DFT results

| formula | symmetry | case | functional | result |
|---|---|---|---|---|
| cubic Bi1 Cl6 Rb3 | Fm3̄m, No. 225 | - | WC | calculated E_gap 3.87 eV |
| 3R-MoS2 | R3m | +1% uniaxial strain along [0001] | LDA | strain-induced change in total energy 0.301 meV/atom; axial stress under uniaxial loading (tensile positive) 0.556 GPa |
| HfSi2C2Sn | P3m1 | - | MACE-MPA-0 (machine-learned potential) | average volume per atom 16.2 Å^3/atom |
| orthorhombic Al6 Cu1 Ni5 | Cmmm, No. 65 | +1.2% shear deformation between [001] and [100] | PBEsol | ⟨dNN⟩ 2.470 Å; distance from copper to the closest atom in its first coordination shell 2.492 Å; first-shell Cu bond distance (max.) 2.520 Å |